Calculated properties

N_O in a-InGaZnO₄, on O site, pre-defect bond distances to Ga/Zn/In = 1.86/1.97/2.21 Å by HISS (remark: a learned potential made the glass; not checked against measurements, and a related check on crystals missed; one site in one model) → reaction energy for filling the oxygen vacancy with ½N₂ (charge state 0 → -1, Fermi level at the CBM, negative if favorable) -0.47 eV, reaction energy for filling the oxygen vacancy with ½N₂ (charge state +2 → -1, Fermi level at the CBM, negative if favorable) -1.23 eV